coincidence interface of tetragonal MoSi2(110) with Ru(0001), domain matching at 7:19 surface unit cells, 4.2° twist, Ru carrying strains of 1.6% and 1.3% | r²SCAN (remark: not checked against measurements; an idealized interface) | work of cleaving inside the MoSi2, leaving its interfacial layer attached: 3.73 J/m²